First-principles data

At the r²SCAN level, an O atom (bonded to 3 In and 1 Zn; 2.61 Å from the defect) at an O vacancy (charge 0; the missing O was bonded to 2 In and 1 Ga; nearest metals In at 1.5 Å, Ga at 1.7 Å, In at 2.5 Å, Zn at 3.2 Å and In at 3.5 Å) in amorphous InGaZnO4 of low density (5.53 g/cm³) (remark: not checked against measurements; a learned potential made the glass; with the core hole its sign may differ) shows an O 1s BE shift (initial state only) vs. mean O BE of the defect-free film of 0.07 eV and an initial-state oxygen 1s core-electron binding energy minus that of the same atom without the defect of 0.12 eV.